First-principles data

compound	symmetry	functional	result
LaYAg2Sn2	P3m1	r2SCAN	plasma frequency 1.49 eV; rms Fermi velocity 4.17 ×10⁵ m/s; resistivity times mean free path 107 ×10⁻¹⁶ Ω m²; lowest plasma frequency 0.98 eV; highest plasma frequency 1.68 eV; resistivity times mean free path along best axis 87.2 ×10⁻¹⁶ Ω m²
monoclinic Np3K2RbS8	Cm, #8	r2SCAN+rVV10	electron density of states mass 5.4 m_e; effective density of conduction states at 300 K 3.1e+20 per cm³; distance to the next conduction band of its spin 0.06 eV; distance to the conduction bottom of the other spin 1.03 eV; hole mass 6.6 m_e; hole density of states mass 3.7 m_e
orthorhombic ZrPd	Cmcm, No. 63	r2SCAN	states at the Fermi level 0.51 per eV per atom
tetragonal Cs$_2$CuBrCl$_6$	I4/mmm, No. 139	r2SCAN+rVV10 shifted to the HSE06 gap	refractive index at long wavelengths 2.55; electronic permittivity 6.51; birefringence at long wavelengths 0.491; birefringence at 589 nm 1.587; onset of direct absorption at 1 per μm 1.37 eV; calculated onset above band gap 0.00 eV